First-principles data

compound; functional; shortest interfacial C–Hf bond, adsorbate C to surface Hf [Å]; maximum C–C bond distance in the adsorbate [Å]
cyclo[C(CH)CHCHCHCH](ads) on HfN(100), Hf/N-terminated; rev-vdW-DF2; 2.28; 1.47